Computed values

DFT-r2SCAN run on Pd5SnGe (P4/mmm), neutral Sn-on-Pd antisite (12-fold site), 28-atom cell finished: density of states within about 0.4 eV of the Fermi level = 0.316 states/eV per atom
SCAN+rVV10 run on Mg5ZnIn2 (C2/m) finished: density of states within about 0.4 eV of the Fermi level = 0.363 states/eV per atom